Calculated properties

Compound & System & Theory & Remark & Incorporation energy of Cl in place of Ru (Cl supplied by gaseous HCl minus ½ H$_{2}$, displaced atom going to crystalline Ru) [eV] & Segregation energy ΔE$_{seg}$ referenced to a like site 3.9 Å beneath the surface (negative values favour this site) [eV] \\
\hline
substitutional Cl atom in the topmost atomic layer of the stepped Ru(10$\bar{1}$5) surface & chlorine relaxes away from the ideal site & rev-vdW-DF2 & this method missed its lab check on pure metals & -1.29 & -5.47 \\